{"compound": "interstitial O at the (112)[1-10] symmetric tilt grain boundary in C11b MoSi2", "system": "2.44 solute atoms per nm²", "method": "LAK + Landauer transport", "remark": "the same calculation in r2SCAN missed its lab check on pure metals' clean boundaries; may not be converged; sensitive to the cell, as the crystal has few channels", "change in specific resistance relative to the clean grain boundary [fΩ m²]": 3.7, "Sharvin-corrected specific resistance [fΩ m²]": 20.0, "average electron reflection coefficient [%]": 70.0, "Landauer–Büttiker conductance per unit area [×10¹⁵ S/m²]": 0.03493}
{"compound": "MgF₂(110) surface", "system": "ligand transfer F* + Hacac → acac* + HF, which hands acac to a top Mg atom (originally bonded to 5 F), 1.58 nm² cell", "method": "HSE06-D3(BJ)//r2SCAN+rVV10", "remark": "not checked against measurements; the product has a lower form", "ΔE_rxn (separated reactants → separated products) [eV]": 0.42, "ΔE_des of the gaseous product [eV]": 0.33}